Computed values

crystal; system; method; remark; result
Ruddlesden-Popper Sr5Ti4O13 with 1 Hf for Ti in 2 formula units; stress-free, space group C2; r2SCAN+rVV10; not checked against measurements; largest displacement of O from its ideal site 0.39 Å
coherent, periodic (001) multilayer of perovskite-phase SrTiO3 and SrHfO3; repeated bilayer of 1 and 3 cation planes, free of stress, monoclinic space group Pc; r2SCAN+rVV10; not checked against measurements; largest displacement of O from its ideal site 0.50 Å
16-formula-unit rock-salt MgO supercell with 2 Nb_Mg and 6 Li_Mg; lowest arrangement found, stress-free, space group Fmmm; r2SCAN+rVV10; not checked against measurements; largest displacement of O from its ideal site 0.17 Å
perovskite SrZrO3 with 2 Sc substituting for Zr and 1 O vacancy per 8 formula units; lowest-energy configuration found, zero stress, space group Pm; r2SCAN+rVV10; not checked against measurements; largest displacement of O from its ideal site 0.48 Å
perovskite CaTiO3 with 1 In for Ti and 1 interstitial H in 8 formula units; lowest arrangement found, stress-free, space group P1; r2SCAN+rVV10; not checked against measurements; "largest displacement of O from its ideal site 0.69 Å; mean bond length of H 0.986 Å; shortest bond of H 0.986 Å; effective coordination number of H 1"
SrZrO3-based perovskite alloy with 1 Al on the Zr sublattice and 1 F on the O sublattice per 8 formula units; most favorable arrangement found, P1 symmetry, no external stress; r2SCAN+rVV10; not checked against measurements; "largest displacement of O from its ideal site 0.52 Å; largest displacement of F from its ideal site 0.27 Å"
Ruddlesden-Popper Sr5Ti4O13 with 2 Ba for Sr in 2 formula units; lowest arrangement found, stress-free, space group Cm; r2SCAN+rVV10; not checked against measurements; largest displacement of O from its ideal site 0.11 Å
8-formula-unit perovskite SrZrO3 cell containing 2 K substituted for Sr and 1 vacant O site; lowest-energy configuration found, zero stress, space group Pm; r2SCAN+rVV10; not checked against measurements; largest displacement of O from its ideal site 0.46 Å